VASP (PBEsol with hybrid band edges) run on 10^17.8 cm⁻³ Ga-doped Ge after growth at 600 °C in 10^−1 bar of hydrogen followed by an anneal at 300 °C (remark: in holes, at the solubility limit) finished: log₁₀(doping limit/cm⁻³) = 20.39
VASP (PBEsol) run on SnS, doped with 10^19.42 cm⁻³ Na and 10^20.7 cm⁻³ Pb, grown at 200 °C with anion share 1 (remark: in holes, at the solubility limit) finished: log₁₀(doping limit/cm⁻³) = 19.81